Calculated properties

[r2SCAN+rVV10] Fe_3 on β-Si₃N₄(101̄0) (4.5 NH₂ nm⁻² and 4.5 NH nm⁻²), unreacted on the surface (remark: this method missed its lab check; may include a change of the surface itself; an atom lies within the surface; rests on an intact structure that is metastable against reacting with the surface; the flat form isn't level): energy difference between heaped or upright and flat-lying structures (former minus latter) = -0.05 eV
[r2SCAN] low quartz (SiO₂), Mg(Si)-P(Si) pair, net spin moment: 0 μB for charge +1, 1 μB for charge 0, metastable defect configuration for charge 0 (remark: it has rearranged away from the named sites; the spin is unsure; one charge would lose its carrier to a band; such energies were too low in their lab check): photon energy of vertical emission on electron capture at charge +1, if radiative = 1.29 eV, Franck-Condon photoionization energy for hole release from charge +1 = 5.31 eV
[RPBE on rescaled r2SCAN geometries] RhSi [Pnma], He trapped at a vacancy of Rh, He next to 6 Si and 4 Rh (remark: not checked against measurements): binding energy of interstitial helium to the vacancy excluding ZPE (positive for attraction) = 2.15 eV, trapping energy of interstitial helium at the vacancy (positive if trapping is favourable, including r2SCAN zero-point energy) = 2.18 eV
[rev-vdW-DF2] elementary step CH₃C(C)(CH₃)NH₂* + * → CH₃C(C)CH₃* + NH₂* on W(110) (remark: not checked against measurements): energy change of the surface reaction, each species adsorbed on its own = -0.57 eV
[r2SCAN+rVV10//rev-vdW-DF2] RhCl₃* dissociation to RhCl₂* + Cl* on CH₃/Rh(111) with 7.0 CH₃ species/nm², surface cell area 1.01 nm² (remark: the same calculation in rev-vdW-DF2 missed its lab check on clean surfaces' barriers; the saddle has no imaginary mode on a rigid slab; the slab's lower magnetic state isn't used): Ea from the adsorbed reactant = 0.66 eV, transition-state energy relative to the gas-phase reactant = -3.20 eV
[PBEsol ΔSCF on r2SCAN+rVV10 geometries] aminated m-HfO₂(001) surface with bridging NH₂ and bridging OH coverages of 3.8 and 3.8 nm⁻², respectively, surface O atom (bonded to H and 2 Hf; donating an H bond to O; 0.4 Å below the adsorbate-free surface's top heavy atom) beside reacted ClF3 (split into ClF (with no bond to the surface) and 2 × F (on Hf)), surface coverage 0.95 nm⁻² (remark: its lab check passed, but had no case like this; the surface is metastable, as it has a lower form; other products may be lower): O 1s BE (vs. E_vac of the adsorbate-free surface, one-point calibration to experiment) = 535.92 eV, O 1s core-level shift with respect to the substrate line = 1.11 eV
[PBEsol] uncovered (111) face of iridium, band of the C-C stretch of CH3 bonded to C (2 modes per cell) at the reacting site after the step ZnEt* → Zn* + Et* (earlier: ZnEt2 dissociates at its bond to Et), cell area 1.0 nm² (remark: such values missed their lab check in r2SCAN+rVV10; the product may have lower forms): harmonic vibrational frequency (intensity-weighted average) = 1023 1/cm
[PBEsol] θ-CuAl₂ with Sn substituted on Al sites at the (112)[11̄0] symmetric tilt grain boundary, A = 0.83 nm² per solute (remark: not checked against measurements; the fracture surfaces are metastable): change in Griffith work of interfacial separation per solute atom (Rice-Wang, negative if embrittling), solute at the energetically preferred site on either fracture surface = -1.08 eV
[rev-vdW-DF2] bare rutile GeO2(110), ordered monolayer of the phosphonic acid C12H27O3P (R-PO(OH)2 → RPO3H* + H*, R = dodecyl, H* on a surface anion), 2.8 molecules per nm², 1 per cell (remark: not checked against measurements; sensitive to the slab's thickness): monolayer formation energy per molecule from the uncoated substrate and the vapor (negative values favorable) = -3.86 eV, energy change per unit area on reaction of the gas with the uncoated surface (negative if energy is released) = -10.8 eV/nm²
[rev-vdW-DF2] CH₃CH(CH₃)OH* → CH₃C(CH₃)OH* + H* on Ru(0001) precovered with 1.3 dmpd nm⁻², 1.59 nm² cell, dmpd: 2,4-dimethylpentadienyl (remark: this method missed its lab check on clean surfaces' barriers; the clean surface's cell may differ in width): difference in gas-referenced transition-state energy between the covered and clean surfaces (covered − clean) = 0.16 eV
[DD-r2SCAN] 4H-SiC, Ge(Si)-Si(C) pair, hk configuration, Si(h) and C(k) sites, total magnetic moment 1 μ_B for q = +1 and 0 μ_B for q = 0 (remark: the same atoms are lower as another defect): offset ΔQ of the potential energy curve minima for charge states +1 and 0 = 0.75 amu^½ Å, maximum displacement of any atom between the q = +1 and q = 0 geometries = 0.05 Å
[r2SCAN] GaAs, Be(Ga)-Va(As) pair, total magnetization 1 μB (charge +1) and 0 μB (charge 0), defect in a metastable atomic configuration at charges +1 and 0 (remark: one charge is never the lowest (negative U); one vibration describes it poorly; one charge would lose its carrier to a band; from an extrapolated curve; such barriers missed their lab check, and real ones can be far lower): Marcus electron-capture barrier, q = +1 = 0.07 eV, classical h⁺ capture barrier (CCD curve crossing, q_initial = 0) = 0.25 eV, Marcus activation energy for hole capture by the defect in charge state 0 = 0.22 eV
[PBEsol on rescaled r2SCAN geometries] hexagonal Ti [P6₃/mmc], substrate-free layer, 1.11 nm thick, parallel to the (101̄1) plane, thickness 10 atomic layers, two Ti-terminated surfaces, each cut 0.37 Å above the underlying layer, T = 300 K, I ∥ [12̄10] (remark: not checked against measurements; functionals differ widely on its moments): ballistic conductance per width G/W at -0.2 eV relative to the Fermi level = 8.36 G₀/nm, ballistic conductance per width G/W at -0.1 eV relative to the Fermi level = 7.20 G₀/nm, ballistic conductance per width G/W at +0.1 eV relative to the Fermi level = 9.04 G₀/nm, ballistic conductance per width G/W at +0.2 eV relative to the Fermi level = 8.33 G₀/nm
[HSE06] ZrSiO4 [I41/amd], vacancy of O next to interstitial H, charge 0, spin 1/2, about Cs symmetry, nucleus: Zr with 7 O at 2.09 to 2.30 Å and 1 H at 2.36 Å, 3.76 Å from the atom with the most spin (remark: hardly checked against measurements for such a metal; this charge is never the stable one; the orbital term is left out, and may be large; the isotropic part lacks core polarization): b(⁹¹Zr) (axial hf coupling, A∥ = a + 2b) = 6.60 MHz
[HSE06] Si, Se(Si)-Se(Si) pair, charge +1, spin 1/2, about D3d symmetry, nucleus: Se with 3 Si at 2.40 Å, part of the defect, 2.4 Å from the atom with the most spin, mean of 2 alike (remark: probably depends on the cell's size; sensitive to the k-mesh; the isotropic part lacks core polarization; in a test radical the isotropic part was over 25% off the all-electron value): Fermi contact hyperfine parameter a of ⁷⁷Se = 608 MHz, ⁷⁷Se dipolar hyperfine constant T (A∥ = A_iso + 2T) = 5.39 MHz
[PBEsol] theta-TaN [P-6m2], Pd on Ta's site next to a vacancy of Ta, in the lowest form on its migration path (remark: a rival form or path lies close; not checked against measurements): relaxation volume = -2.6 Å^3